DFT results

ZrTe2 (R-3m, #166); HSE06+D3(BJ); density of states within about 0.2 eV of the Fermi energy: 0.206 states/eV per atom
MoAlO4 (Cmmm, #65); r2SCAN meta-GGA; density of states within about 0.2 eV of the Fermi energy: 0.205 states/eV per atom